With DFT (PBE), we obtain for EuBaHfTiO6 in F-43m a maximum spin magnetic moment on a single atom of 6.570 μ_B.